| Formula | System | Theory | Remark | Result |
|---|---|---|---|---|
| β-Si3N4(10-10) with 4.5 NH2 and 4.5 NH per nm² | etch step (*N)3SiF + HF(g) → (*N)2SiF2 + *NH (HF breaking the Si-N back bond), 1.32 nm² cell | r2SCAN+rVV10 | - | r(Si–F) (newly formed bond, product) 1.61 angstrom; r(N–H) (newly formed bond, product) 1.02 angstrom |
| dimer-reconstructed Si(100)-(2×1) surface with each dimer atom capped by one F | etch step (*Ge)(*Si)SiF2 + F(g) → (*Ge)SiF3 + *Si• (F• breaking the Si-Si back bond; once the site has reacted with 1 F2; Ge in place of one of the site's Si neighbours), cell area 1.18 nm² | r2SCAN+rVV10 | the path was followed in a higher electronic state | length of the Si–F bond formed in the reaction, in the product geometry 1.58 angstrom |